Calculated properties

When a Ca_Cd center in zinc-blende CdS (F-43m) (on 1 of 16 sublattice sites) is calculated with PBEsol, the substitution energy E_sub is -2.40 eV.
We ran LDA on an In_Zn center in Ca2Mg3Zn (R-3m) (on 1 of 4 sublattice sites) (remark: doubtful: it includes the strain energy of another functional's geometry) and found that its substitution energy E_sub is -0.90 eV.
When a Ca_Mg center (site 1 of 2) in Mg3HfZr12 (P4/mmm) (on 1 of 6 sublattice sites) is calculated with PET-MAD-S 1.6 (machine-learned potential), the substitution energy E_sub is 1.21 eV.
We ran r2SCAN on Se substituting for B in AlB2-type YB2 (P6/mmm) (1 in 36) and found that its substitution energy E_sub is -0.02 eV.
We ran TM on a S_P center in Pd5CdP (P4/mmm) (on 1 of 4 sublattice sites) (remark: doubtful: it includes the strain energy of another functional's geometry) and found that its substitution energy E_sub is 1.02 eV.
We ran r2SCAN on an Au_Cu center in Ir7Cu (Fm-3m) (on 1 of 4 sublattice sites) and found that its substitution energy E_sub is 1.18 eV.
We ran r2SCAN on a Sn_Ge center in wurtzite-stannite Cu2ZnGeS4 (on 1 of 4 sublattice sites) and found that its substitution energy E_sub is 0.03 eV.
We ran BLYP on Ge substituting for Si in NaAlSi (P4/nmm) (1 in 8) (remark: doubtful: it includes the strain energy of another functional's geometry) and found that its substitution energy E_sub is -0.26 eV.